Task: estimate the r2SCAN result for the complex formed by a substitutional germanium impurity and an interstitial hydrogen atom (Ge_Si–H_i) in c-Si (charge +1) (remark: such values missed their lab check; one k-point can split like atoms by about 0.3 eV; the frozen core may make Si's shifts 10 to 20% too large).
Answer: initial-state ΔBE(Si 2p) vs. defect-free crystal (single atom at r = 2.4 Å from defect center) 0.87 eV, average change in silicon 2p binding energy from its perfect-crystal value for 2 atoms 2.6 Å from the defect center (initial-state approximation) 0.46 eV, initial-state ΔBE(Si 2p) vs. defect-free crystal (single atom at r = 2.7 Å from defect center) 0.47 eV, average change in silicon 2p binding energy from its perfect-crystal value for 3 atoms 3.6 Å from the defect center (initial-state approximation) 0.35 eV, average change in silicon 2p binding energy from its perfect-crystal value for 4 atoms 3.9 Å from the defect center (initial-state approximation) 0.31 eV and average change in silicon 2p binding energy from its perfect-crystal value for 3 atoms 4.2 Å from the defect center (initial-state approximation) 0.27 eV